Ag(111)-supported Nb3 cluster, lowest-energy flat-lying configuration | r2SCAN+rVV10 | shortest Nb-Nb distance within the cluster: 2.41 Å | shortest distance to a surface Ag atom: 2.82 Å | net Bader charge on the cluster: 1.07 e | net Hirshfeld spin moment on the cluster: 0.0 μB | adhesion energy against the free cluster frozen in this shape (positive if bound): 6.07 eV